With HSE06 on r2SCAN geometries, we obtain for an O atom (neighbours Zn at 2.00 Å (which has 4 O), In at 2.24 Å (6 O), In at 2.25 Å (6 O), In at 2.26 Å (6 O); 2.58 Å from the defect) at interstitial H (charge 0; as H on metal; nearest metals Zn at 1.8 Å, Zn at 1.9 Å, In at 2.5 Å, Ga at 2.8 Å and Zn at 3.4 Å) in amorphous InGaZnO4 cooled from the melt at 3 K/ps (remark: a learned potential made the glass; the structure isn't a minimum in HSE06; this form is never the stable one in HSE06) a net s spin on the atom (in its PAW sphere) of 0.003 electrons and a net p spin on the atom (in its PAW sphere) of 0.083 electrons. Calculations on a Ga atom (neighbours O at 1.82, 1.85, 1.86 and 1.91 Å; nearest metal Ga at 3.01 Å; 4.0 Å from the defect) at an O vacancy holding one H (charge 0; as H on metal; the missing O was bonded to 3 Ga; nearest metals Ga at 1.8 Å, Ga at 2.0 Å, Ga at 2.6 Å, Ga at 2.7 Å and Ga at 3.0 Å) in amorphous Ga2O3 with HSE06 on r2SCAN geometries (remark: a learned potential made the glass; it may ionize in a larger cell; this form is never the stable one in HSE06) yield a net s spin on the atom (in its PAW sphere) of 0.006 electrons, a net p spin on the atom (in its PAW sphere) of 0.001 electrons and a net d spin on the atom (in its PAW sphere) of 0.000 electrons. With LAK on r2SCAN geometries, we obtain for an In atom (neighbours O at 2.03, 2.10, 2.13, 2.21 and 2.32 Å; nearest metal Zn at 2.90 Å; 2.37 Å from the defect) at an O vacancy (charge +1; the missing O was bonded to 1 In and 3 Zn; nearest metals Zn at 2.0 Å, Zn at 2.2 Å, In at 2.4 Å, Zn at 2.8 Å and Zn at 3.4 Å) in amorphous In-Zn oxide (In:Zn = 1:3) (remark: a learned potential made the glass; it may ionize in a larger cell; this form is never the stable one in HSE06) a net s spin on the atom (in its PAW sphere) of 0.002 electrons, a net p spin on the atom (in its PAW sphere) of 0.001 electrons and a net d spin on the atom (in its PAW sphere) of 0.003 electrons. Calculations on a Ga atom (neighbours O at 1.87, 1.89, 1.89 and 1.96 Å; H at 1.74 Å; nearest metal Ga at 2.87 Å; 1.74 Å from the defect) at an O vacancy holding one H (charge 0; as H on metal; the missing O was bonded to 3 Ga; nearest metals Ga at 1.6 Å, Ga at 1.8 Å, Ga at 2.3 Å, Ga at 3.4 Å and Ga at 3.5 Å) in a-Ga-Zn-O (cation ratio Ga:Zn = 5:1) with HSE06 on r2SCAN geometries (remark: a learned potential made the glass; this form is never the stable one in HSE06) yield a net s spin on the atom (in its PAW sphere) of 0.010 electrons, a net p spin on the atom (in its PAW sphere) of 0.013 electrons and a net d spin on the atom (in its PAW sphere) of 0.006 electrons. With LAK on r2SCAN geometries, we obtain for an O atom (neighbours Zn at 1.89 Å (which has 3 O), Zn at 1.98 Å (4 O), In at 2.11 Å (6 O); 3.25 Å from the defect) at an O vacancy (charge +1; the missing O was bonded to 1 In and 3 Zn; nearest metals In at 1.7 Å, Zn at 2.2 Å, Zn at 2.4 Å, Zn at 2.9 Å and Zn at 3.3 Å) in a-In-Zn-O (cation ratio In:Zn = 1:1) (remark: a learned potential made the glass; it may ionize in a larger cell; this form is never the stable one in HSE06) a net s spin on the atom (in its PAW sphere) of 0.005 electrons and a net p spin on the atom (in its PAW sphere) of 0.054 electrons. Calculations on an O atom (neighbours Ga at 1.81 Å (which has 4 O), Ga at 1.84 Å (3 O), Zn at 2.03 Å (5 O); 3.06 Å from the defect) at an O vacancy holding one H (charge 0; as H on metal; the missing O was bonded to 2 Ga and 1 Zn; nearest metals Ga at 1.8 Å, Ga at 2.0 Å, Zn at 2.4 Å, Ga at 3.6 Å and Ga at 3.7 Å) in a-Ga-Zn-O (cation ratio Ga:Zn = 1:1) with HSE06 on r2SCAN geometries (remark: a learned potential made the glass; this form is never the stable one in HSE06) yield a net s spin on the atom (in its PAW sphere) of 0.005 electrons and a net p spin on the atom (in its PAW sphere) of 0.052 electrons. Calculations on a Zn atom (neighbours O at 1.88, 1.94 and 2.21 Å; nearest metal Zn at 2.80 Å; 1.83 Å from the defect) at an O vacancy (charge +1; the missing O was bonded to 1 Ga and 2 Zn; nearest metals Ga at 1.8 Å, Zn at 1.8 Å, Zn at 1.8 Å, Zn at 3.1 Å and Zn at 3.4 Å) in amorphous Ga-Zn oxide (Ga:Zn = 1:5) with LAK on r2SCAN geometries (remark: a learned potential made the glass; this form is never the stable one in HSE06) yield a net s spin on the atom (in its PAW sphere) of 0.018 electrons, a net p spin on the atom (in its PAW sphere) of 0.027 electrons and a net d spin on the atom (in its PAW sphere) of 0.017 electrons. With r2SCAN, we obtain for an O atom (neighbours Ga at 1.85 Å (which has 3 O), In at 2.17 Å (6 O), In at 2.22 Å (6 O); 3.18 Å from the defect) at an O vacancy (charge +1; the missing O was bonded to 2 In, 1 Ga and 1 Zn; nearest metals Ga at 1.8 Å, In at 2.2 Å, In at 2.6 Å, Zn at 2.7 Å and Ga at 3.7 Å) in amorphous In-Ga-Zn-O (In:Ga:Zn = 3:1:2) (remark: a learned potential made the glass; it may ionize in a larger cell; this form is never the stable one in HSE06) a net s spin on the atom (in its PAW sphere) of 0.005 electrons and a net p spin on the atom (in its PAW sphere) of 0.049 electrons.